Compound  Space group  Method  Calculated energy band gap [eV]
MgTaIr$_{2}$  P4/mmm  LDA  0.00